* BaAg2VSeS3 [P1]: PBEsol density 5.197 g/cm³, mean distance to the nearest neighbour 2.407 Å, lattice constant a 6.173 Å, lattice constant b 6.283 Å, lattice constant c 6.284 Å, mean distance from S to its 3 nearest neighbours 2.486 Å
* RbCaVI₆ [No. 149]: r2SCAN density 3.799 g/cm³, mean distance to the nearest neighbour 2.933 Å, lattice constant a 7.700 Å, lattice constant c 7.985 Å, mean distance from I to its nearest neighbour 2.801 Å